Simulation summary

## a-In–Ga–Zn–O with cation ratio In:Ga:Zn = 4:1:1, O atom (of a hydroxyl; neighbours In at 2.13 Å (which has 5 O), In at 2.25 Å (6 O), In at 2.53 Å (6 O); H at 0.978 Å; 0.98 Å from the defect) at interstitial H (charge +1; as a hydroxyl; nearest metals In at 2.4 Å, In at 2.6 Å, In at 2.7 Å, Zn at 2.7 Å and In at 3.1 Å), broadening of 1 eV, energy axis shifted so the ZnO peak matches experiment
r2SCAN with half a core hole results
remark: not checked against measurements; a learned potential made the glass
O K-edge XAS peak cross-section (1st of 3 peaks): 0.94 Mb
O K-edge XAS intensity at the top of peak 2 of 3 (as a cross section): 1.17 Mb
peak absorption cross section σ_peak at the oxygen K edge (3rd peak out of 3): 0.51 Mb

## a-TiO2 slab with 4.1 surface OH per nm², reaction O-[C6H11]* + HfCl4 → O-HfCl3* + [C6H11]Cl at a full inhibitor layer of 3-hexyne (bound by hexyne + H* → C6H11*; 2.7 per nm²), less one molecule per cell,, surface cell area 1.46 nm²
HSE06-D3(BJ)//r2SCAN+rVV10 results
remark: not checked against measurements; from a constrained structure, not a true saddle; one patch of a glass that a learned potential made
saddle-point energy relative to the isolated reactants: -0.03 eV
barrier height measured from the adsorbed state: 2.40 eV

## β-silicon nitride, Zn_Si, charge -1, spin 1/2, about Cs symmetry, nucleus: Si with 4 N at 1.73 to 1.74 Å, 3.33 Å from the atom with the most spin, mean of 2 alike
r2SCAN on HSE06 geometries results
local spin population from Voronoi analysis: 0.000 electrons

## aqueous cleavage of the Ti-N bond of Ti(OOH)(OH)2-NHTi(OH)3 (a cluster model of titanium nitride in peroxide) by HF with H3O⁺, 3 extra explicit H2O, [preassociated etchant] = 1 M, via initial coordination of the entering group to the metal
ωB97M-V/C-PCM//B3LYP-D4 results
remark: this method missed its lab check; the change with temperature is unreliable; rough, as its top isn't a saddle; the metal has fewer neighbors than in many solids, so may react far more easily than its film; the metal may hold too few waters; ωB97M-V's barriers on metals are below measured ones; forms with a further bridge, which can be much lower, were left out
base-10 logarithm of the per-bond Eyring rate in s⁻¹ at 80 °C and a pre-associated etchant concentration of 1 mol L⁻¹: 10.3